Computed values

DFT (r2SCAN) predicts that the (111) face of Cu2MnAl Heusler alloy (Fm-3m) (Cu-terminated, with Al beneath) has an electron work function of 4.0 eV. DFT (r2SCAN) predicts that the (210) surface of Al3TiN4 (Pm-3m) (ending in AlTiN2 over Al2N2) has an electron work function of 2.7 eV. DFT (r2SCAN) predicts that the (111) face of CoIn3 (P42/mnm) (terminated by 2 In, with Co beneath) has an electron work function of 4.3 eV. r2SCAN+rVV10 gives the (10-11) surface of Ca5As3 (P63/mcm) (ending in CaAs over Ca) an electron work function of 3.1 eV.